Cd6S2SeTe3 [#156] by r²SCAN+rVV10 => calculated widest gap near the Fermi level 0.503 eV, calculated gap between filled and empty levels 0.503 eV
ZnTe, C replacing Zn (C_Zn), substitution level 1/16 by DFT (LDA) => calculated widest gap near the Fermi level 1.025 eV, calculated gap between filled and empty levels 1.025 eV; vs expt.: undoped ZnTe (F-43m): band gap = 2.26 eV (bulk)
V3O7 [#59], neutral vanadium monovacancy (v_V) (7-fold site), 40-atom supercell by BEEF-vdW => calculated widest gap near the Fermi level 0.480 eV, calculated gap between filled and empty levels 0.043 eV
Hf3Ti2S4Se6, 2D form by rMS-RPBEl => calculated widest gap near the Fermi level 0.588 eV, calculated gap between filled and empty levels 0.588 eV
LuSb2O4Cl [#123], S replacing O (S_O), substitution level 1/16 by revTPSS (remark: doubtful: the cells may differ in a second way, such as a distortion that only some of them made, so their differences needn't come from the stated change) => calculated widest gap near the Fermi level 2.428 eV, calculated gap between filled and empty levels 2.428 eV
Li2MgRuO4 [#10], neutral Li antisite on the Ru site (Li_Ru), 32-atom supercell by DFT-HSE06 => calculated widest gap near the Fermi level 1.756 eV, calculated gap between filled and empty levels 1.756 eV, net spin moment of the cell 9 μB, largest spin moment on one atom 1.853 μB
Li2MnSiO4 [#31] by DFT-HSE06 => calculated widest gap near the Fermi level 4.387 eV, calculated gap between filled and empty levels 4.387 eV, largest spin moment on one atom 4.538 μB
CdZn3Sn2O8 [#166], neutral Sn antisite on the Zn site (Sn_Zn), 28-atom supercell by DFT-HSE06 => calculated widest gap near the Fermi level 1.138 eV, calculated gap between filled and empty levels 0.000 eV
AgIn4AlSe8 [#111], neutral H at an interstitial site (H_i), 28-atom supercell by DFT-r2SCAN => calculated widest gap near the Fermi level 0.722 eV, calculated gap between filled and empty levels 0.000 eV
Ga3Al2N4P [#8], Hg replacing Al (Hg_Al) (site 1 of 2), substitution level 1/6 by TASK => calculated widest gap near the Fermi level 0.686 eV, calculated gap between filled and empty levels 0.000 eV
CuBC4N4 [#215], Cl replacing Cu (Cl_Cu), substitution level 1/4 by DD-RSH-CAM => calculated widest gap near the Fermi level 6.174 eV, calculated gap between filled and empty levels 6.174 eV
In3GaTeSe3 [#160], Zn replacing Ga (Zn_Ga), substitution level 1/4 by HSE06+D3(BJ) => calculated widest gap near the Fermi level 0.629 eV, calculated gap between filled and empty levels 0.000 eV